DFT results

bare Cu(110), surface Cu atom (bonded to H and 11 Cu; 1.0 Å below the adsorbate-free surface's top heavy atom) beside the adsorbed product of the step N2H4 → NHNH2* + H* (N2H4 dissociates at a bond to H), coverage 0.93 per nm²
functional: r2SCAN+rVV10
remark: the product may have lower forms
d_Cu-H: 1.88 Å
shortest Cu–Cu bond length: 2.46 Å
longest Cu-Cu bond distance: 2.62 Å

a single W adatom on Ta(110) with Ni in a quarter of its top layer
functional: RPBE
remark: the same calculation in r2SCAN+rVV10 missed its lab check on metal adatoms; the adatom is metastable, as it's lower once it enters or rearranges the surface; the added element's arrangement is assumed
adatom binding energy relative to the free atom (negative = bound): -6.039 eV

amorphous ternary oxide containing indium and gallium in a mole ratio of 1 to 2, O atom (bonded to 3 Ga at 1.85 to 1.94 Å), melt-quench model no. 7, without defects
functional: r2SCAN
remark: such values missed their lab check; a learned potential made the glass
NQCC C_Q for ¹⁷O: 6.16 MHz
η (EFG): 0.38

reaction Ni(CH2CHCH2)(Cp)* → Ni(Cp)* + CH2CHCH2* on Al/Ni-terminated NiAl(110) precovered with 22.4 Ni per nm², supercell area of 0.94 nm²
functional: harmonic transition-state theory on RPBE//rev-vdW-DF2
remark: the surface itself rearranges; the layer rearranges into a higher form than its reference, and a lower one may exist; only an estimate, as no saddle converged; may be too fast, as any rise to the separated fragments isn't counted
log10 γ at 300 °C, γ = reaction probability per gas-surface collision: 0.0

N on O's site with added F near the interface of amorphous SiO2 on amorphous InGaZnO4, 1.3 Å into the amorphous InGaZnO4 from interface 1
functional: HSE06
remark: one site in one model; includes a wider rearrangement of the stack; a lower state of another sort isn't counted; an unsure charge correction; its depth differs with its charge; not checked against measurements
reaction energy for defect passivation using F2 molecules as source or sink of atoms, Fermi level at the middle of the amorphous InGaZnO4 band gap (exothermic negative): -3.33 eV
reaction energy for passivating the defect with HF and liberating 1/2 H2, Fermi level at the middle of the amorphous InGaZnO4 band gap (exothermic negative): -0.43 eV

HfO2 in Pca21, Ti on Hf's site next to interstitial H, charge -3, spin 1, about C1 symmetry, nucleus: O with 2 Hf at 1.99 to 2.06 Å and 1 Ti at 2.21 Å, 2.21 Å from the atom with the most spin
functional: r2SCAN on HSE06 geometries
remark: the electron may be partly the host's own
CQ(¹⁷O): 1.24 MHz
spin-up minus spin-down electron count in the atom's Voronoi cell: 0.035 electrons

Ge(111) covered by 1 ML H (one per top Ge atom), etch step (*Ge)3Ge(OCH3) + HCl(g) → (*Ge)2GeCl(OCH3) + *GeH (HCl breaking the Ge-Ge back bond), 1.25 nm² supercell
functional: r2SCAN+rVV10
remark: this method missed its lab check on barriers
barrier height measured from the adsorbed state: 1.91 eV
saddle-point energy relative to the separated reactants: 1.46 eV
reverse reaction barrier: 1.31 eV

amorphous Si2N2O with 1.7 × 10¹⁴ NH2/cm², 3.4 × 10¹⁴ OH/cm² and 3.4 × 10¹⁴ NH/cm², etch step (*N)(*O)2Si(NH2) + H2O(g) → (*N)(*O)2Si(OH) + NH3(g) (H2O replacing NH2), at the Si atom initially bonded to two O (1.63, 1.64 Å) and two N (1.71, 1.72 Å), 1.71 Å bond cleaved, 1.18 nm² surface cell
functional: HSE06-D3(BJ)//r2SCAN+rVV10
remark: not checked against measurements; one patch of a glass that a learned potential made; one site of one small amorphous model; the surface is metastable, as it has a lower form
E_ads of the reactant (negative if bound): -0.86 eV
ΔE_rxn (separated reactants → separated products, best site found): -0.45 eV

pre-reactive complex for the protonolysis reaction HfI4 + CH3CH2OH → Hf(CH3CH2O)I3 + HI in the gas phase, spin-zero state
functional: r2SCAN-D4//ωB97X-D3(BJ)
remark: not checked against measurements
enthalpy minus the summed enthalpies of the isolated reactants, all at 298 K: -73.5 kJ mol⁻¹

rs-GaN with 12.5 cation% Li and 25 cation% Si, cell and ions relaxed to zero stress, single Ga30Si12Li6N48 SQS cell
functional: HSE06 on r2SCAN+rVV10 geometries
remark: this method missed its lab check
computed bandgap (counting any defect levels): 2.77 eV

product complex of the gas-phase protolysis W((CH3)3CN)2(N(CH3)2)2 + CH3OH → W((CH3)3CN)2(N(CH3)2)(CH3O) + HN(CH3)2, spin-zero state
functional: ωB97X-D3(BJ)
length of the W–N bond that is cleaved in the reaction: 2.45 Å
Mayer bond order (MBO) of the W–N bond cleaved during the reaction: 0.29
length of the H–O bond that is cleaved in the reaction: 3.53 Å
Mayer bond order (MBO) of the H–O bond cleaved during the reaction: 0.00
r_W–O (bond formed during the reaction): 1.96 Å
Mayer bond order of the new W–O bond made by the reaction: 0.89

gallium(III) arsenide, defect pair of As-site Te and a vacant Ga site, -1 charge state, S = 1/2, symmetry close to Cs
functional: DD-PBE0 on HSE06 geometries
remark: sensitive to the k-mesh
sum of As atomic spin populations: 0.84 electrons
sum of Ga atomic spin populations: 0.15 electrons
sum of Te atomic spin populations: 0.01 electrons